First-principles data

With r2SCAN+rVV10, we obtain for the etch step Br2(g) → Br (held as an anion, near the surface but with no covalent bond to it) + Br (on a further Ge and a further Ge), with the surface's Ge-Ge parted (the first reaction of Br2 near the Ge-Ge back bond of (*Ge)2GeBr2; once the site has reacted with 1 HBr) on (100) germanium with a 2×1 dimer reconstruction and every dimer atom singly H-terminated (simulation box with 1.28 nm² in-plane area) a scissile Br–Br bond length in the transition-state geometry of 2.63 Å.